First-principles data

crystal  symmetry  functional  minimum vertical band gap from one-shot GW with spin-orbit coupling [eV]  computed Eg,dir − Eg (G0W0+SOC) [eV]
KScO2  R-3m  G0W0 from r²SCAN  6.87  0.56